{"compound": "perovskite (SrTiO3)_4 cell with Mg occupying 1 and W occupying 1 of the Ti positions", "system": "lowest in energy of the arrangements tried, relaxed to σij = 0, P-1 space group", "method": "r2SCAN+rVV10", "remark": "not checked against measurements; its symmetry isn't settled", "effective number of nearest neighbors around Ti": 5.9, "maximum deviation of titanium from its ideal crystallographic position [angstrom]": 0.00, "mean magnesium–ligand distance [angstrom]": 2.057, "d_min of Mg bonds [angstrom]": 2.050, "effective number of nearest neighbors around Mg": 6, "maximum deviation of magnesium from its ideal crystallographic position [angstrom]": 0.00}
{"compound": "P21/c ZrO2 with 9.38% of the cations replaced by Ti", "system": "relaxed lattice parameters and positions (zero stress), one Zr29Ti3O64 SQS, no configurational averaging", "method": "r2SCAN+rVV10", "effective coordination number around Ti": 5.7, "mean Ti bond length [angstrom]": 2.005, "effective coordination number around Zr": 6.7, "mean Zr bond length [angstrom]": 2.138, "effective coordination number around O": 3.4, "mean O bond length [angstrom]": 2.126}
{"compound": "antipolar orthorhombic Hf0.5Zr0.5O2 (Pbca) with 6.25 cat.% Y, 3.12 cat.% Ti and charge-compensating oxygen vacancies (1.56% of O sites)", "system": "relaxed lattice parameters and positions (zero stress), one Zr15Hf14Y2TiO63 SQS, no configurational averaging", "method": "r2SCAN+rVV10", "effective coordination number around Ti": 5.5, "mean Ti bond length [angstrom]": 1.967, "effective coordination number around O": 3.4, "mean O bond length [angstrom]": 2.133}
{"compound": "tetragonal (P42/nmc) HfO2 with Ti on 12.5% of the cation sites", "system": "clamped to the polar phase's (001) plane at +2% biaxial strain, in its own lowest orientation, one quasi-random Hf28Ti4O64 cell", "method": "r2SCAN+rVV10", "remark": "the tetragonal cell is distorted, and is tetragonal only on average", "effective coordination number around Ti": 4.7, "mean Ti bond length [angstrom]": 1.909, "effective coordination number around Hf": 6.3, "mean Hf bond length [angstrom]": 2.118, "effective coordination number around O": 3.0, "mean O bond length [angstrom]": 2.088}
{"compound": "P21/c ZrO2 with 6.25% of the cations replaced by Ti", "system": "in-plane cell vectors of the polar phase's (111) plane scaled by -2% biaxial strain, own orientation of lowest energy, one special quasi-random Zr30Ti2O64 cell", "method": "r2SCAN+rVV10", "remark": "the monoclinic phase is strongly distorted", "effective coordination number around Ti": 5.2, "mean Ti bond length [angstrom]": 1.951, "effective coordination number around Zr": 6.3, "mean Zr bond length [angstrom]": 2.122, "effective coordination number around O": 3.2, "mean O bond length [angstrom]": 2.111}
{"compound": "P42/nmc tetragonal HfO2 containing 6.25% titanium on the metal sites", "system": "in-plane cell vectors of the polar phase's (001) plane scaled by -3% biaxial strain, own orientation of lowest energy, one special quasi-random Hf30Ti2O64 cell", "method": "r2SCAN+rVV10", "remark": "the tetragonal cell is distorted, and is tetragonal only on average", "effective coordination number around Ti": 4.8, "mean Ti bond length [angstrom]": 1.898, "effective coordination number around Hf": 6.4, "mean Hf bond length [angstrom]": 2.102, "effective coordination number around O": 3.1, "mean O bond length [angstrom]": 2.088}
{"compound": "Ruddlesden-Popper Ca3Ti2O7", "system": "(001) film at 0% biaxial strain, space group Cmc21", "method": "r2SCAN+rVV10", "remark": "not checked against measurements", "effective number of nearest neighbors around Ti": 6, "maximum deviation of titanium from its ideal crystallographic position [angstrom]": 0.09, "maximum deviation of oxygen from its ideal crystallographic position [angstrom]": 0.44}
{"compound": "polar o-ZrO2 with 12.5% of the cations replaced by Ti", "system": "relaxed lattice parameters and positions (zero stress), one Zr28Ti4O64 SQS, no configurational averaging", "method": "r2SCAN+rVV10", "effective coordination number around Ti": 5.8, "mean Ti bond length [angstrom]": 2.004, "effective coordination number around Zr": 6.7, "mean Zr bond length [angstrom]": 2.139, "effective coordination number around O": 3.3, "mean O bond length [angstrom]": 2.118}